Computed values

1. CdSb2F8 (space group C2/m): r2SCAN+rVV10 volume 15.2 Å³ per atom
2. NiSi3 (space group P21/m): r2SCAN meta-GGA Bader volume averaged over Ni sites 12.9 Å3, Bader volume averaged over Si sites 14.3 Å3